First-principles data

Li3NbS3Te [R3m], -2% biaxial strain in the (0001) plane by PBEsol => total energy per atom referenced to zero strain 1.102 meV atom⁻¹, average in-plane stress (tensile positive) -0.309 GPa
In₂Al₃P₄As [Imm2, #44] by LDA => harmonic mean of the directional hole effective masses 0.389 mₑ
Sn₃HfO₈ [Immm, #71] by r²SCAN => calculated E_gap 2.5 eV
monoclinic Ba₂BiSbO₆ by HSE06 => calculated min. direct gap 3.956 eV